Computed values

[HSE06+D3] beta-O in R-3m, +2% biaxial strain in the (0001) plane, other dimensions held: calculated band gap = 4.35 eV
[LDA] hcp Hf in P63/mmc: calculated band gap = 0.00 eV; vs experiment: band gap = 0 eV (hcp, a metal, no gap)
[r²SCAN0] C6H8N2O2 in P21/c, (010) plane strained biaxially by +2%: calculated band gap = 4.16 eV
[r2SCAN] Y4Rh3Pt in P4/mmm, +3% biaxial strain in the (110) plane: calculated band gap = 0.00 eV
[RS-DDH] C6H6S4 in P21: calculated band gap = 3.20 eV
[r2SCAN] CdLaAu2Zn2 in P-3m1, uniaxially strained by +0.75% along [11-20]: calculated band gap = 0.00 eV
[WC] PbSiGe2 in Amm2: calculated band gap = 0.00 eV
[optB88-vdW] Ga2S3 in I41md: calculated band gap = 2.46 eV; vs experiment: Ga2S3 (Cc): band gap = 3.2 eV
[HSEsol] MgCrF5 in C2/c: calculated band gap = 4.57 eV
[PBEsol] KBiSTe in Cm (remark: doubtful: a label or description may not fit the structure that was computed): calculated band gap = 0.46 eV
[DD-r²SCANH+SOC] Lu3Ga2Al2N7 in R3m: calculated band gap = 1.66 eV
[optB88-vdW] Zr3S5Se in R3: calculated band gap = 0.75 eV
[BLYP] PdAgCuO4 in Imma: calculated band gap = 0.00 eV
[r2SCAN] MgB2GeO6 in R-3: calculated band gap = 5.33 eV
[PBEsol] Sr3Ga2Cu2O5Se2 in I4/mmm, uniaxially strained by -0.5% along [100]: calculated band gap = 0.00 eV
[LDA] CSe2 in R-3c, external pressure of 1 GPa: calculated band gap = 1.29 eV